Simulation summary

scalar-relativistic Hartree-Fock predicts that the nitrogen–iridium neutral-atom pair in isolation (lowest-lying state found, measured from the free-atom dissociation limit) (remark: not checked against measurements; lacks spin-orbit coupling, which matters here) has an interaction energy (0.8 Å apart) of 137.9 eV, an interaction energy (0.9 Å apart) of 76.90 eV, an interaction energy (1 Å apart) of 42.54 eV, an interaction energy (1.1 Å apart) of 22.85 eV, an interaction energy (1.2 Å apart) of 11.58 eV and an interaction energy (1.3 Å apart) of 5.358 eV.

scalar-relativistic r2SCAN gives the oxygen–neon neutral-atom pair in isolation (lowest-lying state found, measured from the free-atom dissociation limit) (remark: not checked against measurements) an interaction energy (1.3 Å apart) of 4.741 eV, an interaction energy (1.4 Å apart) of 3.784 eV, an interaction energy (1.5 Å apart) of 2.977 eV, an interaction energy (1.6 Å apart) of 1.912 eV, an interaction energy (1.8 Å apart) of 0.770 eV and an interaction energy (2 Å apart) of 0.294 eV.

scalar-relativistic r2SCAN predicts that an isolated pair of neutral K and Cd atoms (lowest electronic state found, relative to the separate atoms) (remark: not checked against measurements) has an interaction energy (0.25 Å apart) of 9512.0 eV, an interaction energy (0.3 Å apart) of 6351.7 eV, an interaction energy (0.35 Å apart) of 4297.5 eV, an interaction energy (0.4 Å apart) of 3010.8 eV, an interaction energy (0.45 Å apart) of 2181.3 eV and an interaction energy (0.5 Å apart) of 1622.4 eV.

scalar-relativistic r2SCAN gives the carbon–gallium neutral-atom pair in isolation (lowest-lying state found, measured from the free-atom dissociation limit) (remark: not checked against measurements) an interaction energy (0.9 Å apart) of 45.91 eV, an interaction energy (1 Å apart) of 28.63 eV, an interaction energy (1.1 Å apart) of 17.16 eV, an interaction energy (1.2 Å apart) of 9.604 eV, an interaction energy (1.3 Å apart) of 4.705 eV and an interaction energy (1.4 Å apart) of 1.609 eV.

scalar-relativistic CCSD(T) predicts that the argon–rhenium neutral-atom pair in isolation (lowest-lying state found, measured from the free-atom dissociation limit) (remark: not checked against measurements; lacks spin-orbit coupling, which matters here) has an interaction energy (1 Å apart) of 142.7 eV, an interaction energy (1.1 Å apart) of 92.57 eV, an interaction energy (1.2 Å apart) of 61.34 eV, an interaction energy (1.3 Å apart) of 41.37 eV, an interaction energy (1.4 Å apart) of 28.04 eV and an interaction energy (1.5 Å apart) of 19.19 eV.

scalar-relativistic r2SCAN gives the bromine–tin neutral-atom pair in isolation (lowest-lying state found, measured from the free-atom dissociation limit) (remark: not checked against measurements) an interaction energy (0.3 Å apart) of 10416.3 eV, an interaction energy (0.35 Å apart) of 7075.8 eV, an interaction energy (0.4 Å apart) of 4997.5 eV, an interaction energy (0.45 Å apart) of 3517.2 eV, an interaction energy (0.5 Å apart) of 2545.0 eV and an interaction energy (0.6 Å apart) of 1443.3 eV.

scalar-relativistic Hartree-Fock predicts that an isolated pair of neutral H and Cs atoms (lowest electronic state found, relative to the separate atoms) (remark: not checked against measurements) has an interaction energy (0.05 Å apart) of 10210.9 eV, an interaction energy (0.07 Å apart) of 6373.1 eV, an interaction energy (0.1 Å apart) of 3700.5 eV, an interaction energy (0.125 Å apart) of 2568.9 eV, an interaction energy (0.15 Å apart) of 1887.1 eV and an interaction energy (0.2 Å apart) of 1137.1 eV.

scalar-relativistic Hartree-Fock predicts that an isolated pair of neutral He and S atoms (lowest electronic state found, relative to the separate atoms) (remark: not checked against measurements) has an interaction energy (0.25 Å apart) of 538.7 eV, an interaction energy (0.3 Å apart) of 385.5 eV, an interaction energy (0.35 Å apart) of 283.9 eV, an interaction energy (0.4 Å apart) of 210.6 eV, an interaction energy (0.45 Å apart) of 156.6 eV and an interaction energy (0.5 Å apart) of 116.6 eV.

scalar-relativistic LDA predicts that the silver–cadmium neutral-atom pair in isolation (lowest-lying state found, measured from the free-atom dissociation limit) (remark: not checked against measurements) has an interaction energy (1.4 Å apart) of 45.47 eV, an interaction energy (1.5 Å apart) of 28.95 eV, an interaction energy (1.6 Å apart) of 18.19 eV, an interaction energy (1.8 Å apart) of 6.658 eV, an interaction energy (2 Å apart) of 1.846 eV and an interaction energy (2.2 Å apart) of -0.070 eV.

scalar-relativistic Hartree-Fock gives the potassium–yttrium neutral-atom pair in isolation (lowest-lying state found, measured from the free-atom dissociation limit) (remark: not checked against measurements) an interaction energy (0.25 Å apart) of 8056.2 eV, an interaction energy (0.3 Å apart) of 5295.0 eV, an interaction energy (0.35 Å apart) of 3697.7 eV, an interaction energy (0.4 Å apart) of 2608.2 eV, an interaction energy (0.45 Å apart) of 1850.8 eV and an interaction energy (0.5 Å apart) of 1355.5 eV.

scalar-relativistic MP2 gives the strontium–xenon neutral-atom pair in isolation (lowest-lying state found, measured from the free-atom dissociation limit) (remark: not checked against measurements) an interaction energy (2.6 Å apart) of 1.861 eV, an interaction energy (2.8 Å apart) of 1.071 eV, an interaction energy (3 Å apart) of 0.645 eV, an interaction energy (3.25 Å apart) of 0.361 eV, an interaction energy (3.5 Å apart) of 0.206 eV and an interaction energy (3.75 Å apart) of 0.111 eV.

scalar-relativistic PBE0 predicts that an isolated pair of neutral Co and Ba atoms (lowest electronic state found, relative to the separate atoms) (remark: not checked against measurements) has an interaction energy (2.2 Å apart) of -0.674 eV.

scalar-relativistic MP2 predicts that the argon–hafnium neutral-atom pair in isolation (lowest-lying state found, measured from the free-atom dissociation limit) (remark: not checked against measurements; lacks spin-orbit coupling, which matters here) has an interaction energy (2.8 Å apart) of 0.326 eV, an interaction energy (3 Å apart) of 0.220 eV, an interaction energy (3.25 Å apart) of 0.110 eV and an interaction energy (3.5 Å apart) of 0.043 eV.

scalar-relativistic CCSD(T) predicts that the vanadium–bismuth neutral-atom pair in isolation (lowest-lying state found, measured from the free-atom dissociation limit) (remark: not checked against measurements) has an interaction energy (0.45 Å apart) of 3429.2 eV, an interaction energy (0.5 Å apart) of 2502.2 eV, an interaction energy (0.6 Å apart) of 1384.9 eV, an interaction energy (0.7 Å apart) of 792.5 eV, an interaction energy (0.8 Å apart) of 478.0 eV and an interaction energy (0.9 Å apart) of 303.1 eV.

scalar-relativistic ωB97M-V predicts that an isolated pair of neutral Mn and Bi atoms (lowest electronic state found, relative to the separate atoms) (remark: not checked against measurements) has an interaction energy (0.35 Å apart) of 7509.8 eV, an interaction energy (0.4 Å apart) of 5135.5 eV, an interaction energy (0.45 Å apart) of 3639.8 eV, an interaction energy (0.5 Å apart) of 2644.1 eV, an interaction energy (0.6 Å apart) of 1435.2 eV and an interaction energy (0.7 Å apart) of 811.8 eV.

scalar-relativistic LDA gives the helium–niobium neutral-atom pair in isolation (lowest-lying state found, measured from the free-atom dissociation limit) (remark: not checked against measurements) an interaction energy (2.2 Å apart) of -0.094 eV.

scalar-relativistic PBE0 predicts that the osmium–gold neutral-atom pair in isolation (lowest-lying state found, measured from the free-atom dissociation limit) (remark: not checked against measurements) has an interaction energy (1 Å apart) of 323.4 eV and an interaction energy (1.1 Å apart) of 200.0 eV.

scalar-relativistic r2SCAN predicts that the sulfur–bismuth neutral-atom pair in isolation (lowest-lying state found, measured from the free-atom dissociation limit) (remark: not checked against measurements; lacks spin-orbit coupling, which matters here) has an interaction energy (1 Å apart) of 165.0 eV, an interaction energy (1.1 Å apart) of 109.6 eV, an interaction energy (1.2 Å apart) of 73.40 eV, an interaction energy (1.3 Å apart) of 48.82 eV, an interaction energy (1.4 Å apart) of 31.75 eV and an interaction energy (1.5 Å apart) of 19.84 eV.

scalar-relativistic ωB97M-V gives an isolated pair of neutral Tc and Ag atoms (lowest electronic state found, relative to the separate atoms) (remark: not checked against measurements) an interaction energy (0.35 Å apart) of 8096.0 eV, an interaction energy (0.4 Å apart) of 5553.8 eV, an interaction energy (0.45 Å apart) of 3948.1 eV, an interaction energy (0.5 Å apart) of 2906.1 eV, an interaction energy (0.6 Å apart) of 1663.8 eV and an interaction energy (0.7 Å apart) of 971.7 eV.

scalar-relativistic ωB97M-V gives an isolated pair of neutral He and Hg atoms (lowest electronic state found, relative to the separate atoms) (remark: not checked against measurements) an interaction energy (0.35 Å apart) of 736.1 eV, an interaction energy (0.4 Å apart) of 520.9 eV, an interaction energy (0.45 Å apart) of 375.9 eV, an interaction energy (0.5 Å apart) of 276.4 eV, an interaction energy (0.6 Å apart) of 157.5 eV and an interaction energy (0.7 Å apart) of 95.12 eV.

scalar-relativistic r2SCAN predicts that the vanadium–rhenium neutral-atom pair in isolation (lowest-lying state found, measured from the free-atom dissociation limit) (remark: not checked against measurements) has an interaction energy (0.7 Å apart) of 662.5 eV, an interaction energy (0.8 Å apart) of 371.4 eV and an interaction energy (0.9 Å apart) of 212.0 eV.

scalar-relativistic Hartree-Fock gives an isolated pair of neutral Si and Ir atoms (lowest electronic state found, relative to the separate atoms) (remark: not checked against measurements; lacks spin-orbit coupling, which matters here) an interaction energy (1.5 Å apart) of 10.18 eV, an interaction energy (1.6 Å apart) of 5.540 eV, an interaction energy (1.8 Å apart) of 0.446 eV and an interaction energy (2 Å apart) of -1.226 eV.

scalar-relativistic r2SCAN gives the selenium–strontium neutral-atom pair in isolation (lowest-lying state found, measured from the free-atom dissociation limit) (remark: not checked against measurements) an interaction energy (0.7 Å apart) of 639.5 eV, an interaction energy (0.8 Å apart) of 391.5 eV, an interaction energy (0.9 Å apart) of 253.2 eV, an interaction energy (1 Å apart) of 168.6 eV, an interaction energy (1.1 Å apart) of 113.3 eV and an interaction energy (1.2 Å apart) of 76.19 eV.

scalar-relativistic ωB97M-V predicts that an isolated pair of neutral As and Mo atoms (lowest electronic state found, relative to the separate atoms) (remark: not checked against measurements) has an interaction energy (0.7 Å apart) of 644.7 eV, an interaction energy (0.8 Å apart) of 392.8 eV, an interaction energy (0.9 Å apart) of 249.2 eV, an interaction energy (1 Å apart) of 160.6 eV, an interaction energy (1.1 Å apart) of 104.0 eV and an interaction energy (1.2 Å apart) of 67.64 eV.